Calculated properties

| Crystal | Space group | Method | Maximum polar LO phonon wavenumber [cm-1] |
|---|---|---|---|
| SrCa3Si2 | Pmc21 | DFT-r2SCAN | 294 |